Calculated properties

Compound  System  Functional  Remark  Minimum H(molecule)–Al(surface) distance [Å]  Δz of the precursor's Hf from the undisturbed layer's top heavy atom, positive above it [Å]  Bader net charge of the adsorbate [e]
amorphous Al2O3 surface bearing 7.2 OH groups per nm²  tetrakis(dimethylamido)hafnium adsorbed on a full inhibitor layer of ethanol (bound by EtOH + OH* → C2H5O* + H2O; 5.4 per nm²), less one molecule per cell,, A = 1.11 nm² per cell  r2SCAN+rVV10  one patch of a glass that a learned potential made; the slab has a lower form  2.67  1.7  0.03